DFT results

Fe3GaN (space group Cmcm, No. 63), +1% (001) biaxial strain by HSE06 (remark: doubtful) => E_strained − E_unstrained 0.411 meV per atom, average in-plane stress (tensile positive) 0.856 GPa
NbWSi3C5 (space group P3m1, No. 156) by SevenNet-l3i5 (machine-learned potential) (remark: without LO-TO splitting) => highest phonon wavenumber at q = 0 (without LO–TO splitting) 859 cm-1